Computed values

Crystal  System  Method  Remark  Energy barrier for the surface reaction from the adsorbed initial state [eV]  Reverse reaction barrier with respect to separately adsorbed products [eV]  Saddle-point energy with respect to the gaseous reactant [eV]  Change in apparent activation energy relative to the clean surface, both measured from the gas phase [eV]
*CH3CH2I → *CH2CH2I + *H on CO*-precovered Rh(111), 9.9 CO* nm⁻²  1.01 nm² cell  optB88-vdW//rev-vdW-DF2  the same calculation in rev-vdW-DF2 missed its lab check on clean surfaces' barriers  1.46  0.51  0.53  1.65